First-principles data

At the PET-OMAD-S (machine-learned potential) level, V4SiGe3 in R3 shows a bulk modulus of 167 GPa.
At the r2SCAN meta-GGA level, MgBe2Te3 in Cc shows a bulk modulus of 51 GPa.
At the PET-OMAD-S+D3(BJ) (machine-learned potential) level, Al2Na6AsP3 in Cm shows a bulk modulus of 27 GPa.
At the vdW-DF3-opt2 level, CaBaLi2Sb2 in P-3m1 shows a bulk modulus of 36 GPa.
According to DFT (PBEsol), BaCdS2O8 in R-3 has a bulk modulus of 55 GPa.
According to DFT (PBEsol), In2Sc3YN6 in P2/m has a bulk modulus of 190 GPa.
At the DFT (PBEsol) level, In5P3Sb2 in I-4m2 shows a bulk modulus of 55 GPa.
At the DFT (PBEsol) level, Bi4AlIn3 in Pm shows a bulk modulus of 37 GPa.